Task: estimate the r2SCAN result for Nb2Fe3Ir in P63/mmc.
Answer: net magnetization 0.00 μB/atom

Task: estimate the r²SCAN+rVV10 result for InSe$_3$ in P1.
Answer: E_above_hull 118 meV/atom, atomisation energy per atom 2.99 eV atom⁻¹ and density 4.89 g/cm³

Task: estimate the r2SCAN result for Ir$_3$LaBa$_4$O$_{12}$ in C2/m.
Answer: EFG V$_{zz}$ (La) -6.70 ×10²¹ V/m², EFG asymmetry (La) 0.54, La quadrupolar coupling magnitude 33.4 MHz and highest La NQR frequency 6.93 MHz

Task: estimate the r²SCAN shifted to the HSE06 gap result for SrZrP$_2$O$_8$ in C2/m.
Answer: refractive index n$_b$ at 589 nm 1.67, refractive index for 589 nm light polarised at an angle of 40° to the a-axis 1.69 and refractive index at 589 nm at 42° to the c axis 1.72

Q: What does r2SCAN give for Ba4B2ON4 in Cmce?
A: The average QTAIM charge of Ba is 1.49 e, the average QTAIM charge of B is 2.05 e, the average QTAIM charge of O is -1.46 e and the average QTAIM charge of N is -2.15 e.

Q: What does r2SCAN give for GaP$_2$O$_6$F in C2/c?
A: The average atomic basin volume of gallium from Bader analysis is 6.9 Å3, the average atomic basin volume of phosphorus from Bader analysis is 2.8 Å3, the average atomic basin volume of oxygen from Bader analysis is 15.6 Å3 and the average atomic basin volume of fluorine from Bader analysis is 17.1 Å3.

Q: What does r2SCAN give for La2Au3Ga6 in P-62m?
A: The bare Drude plasma energy is 3.28 eV, the minimum Drude plasma frequency over polarization directions is 2.87 eV, the lowest plasmon energy is 12.70 eV, the solar absorptance of an opaque sample is 42 %, the daylight transmission at 10 nm thickness is 23 % and the width of the hyperbolic frequency range is 0.00 eV.

Task: estimate the r2SCAN result for BiPd$_8$Se$_2$ in P$\bar{1}$.
Answer: calculated band gap E$_g$ 0.00 eV

Q: What does r2SCAN give for Ba3YPt2O9 in P-3m1?
A: The Pt magnetic moment is 0.17 Bohr magnetons.

Q: What does r2SCAN give for RbCrUO$_9$N in P2$_1$/c?
A: The E_above_hull is 0.0 meV/atom, the atomisation energy per atom is 5.05 eV atom⁻¹, the density is 3.98 g/cm³ and the E$_{form}$ (SOC) is -1.975 eV atom⁻¹.

Task: estimate the r2SCAN result for Mo$_2$K$_3$RbO$_8$ in P$\bar{3}$m1.
Answer: average electron effective mass 4.10 m_0

Q: What does r²SCAN+rVV10 give for Cd2Cl3F in C2/m?
A: The first-neighbor distance r(Cd–F) is 2.25 Å and the first-neighbor distance r(Cd–Cl) is 2.58 Å.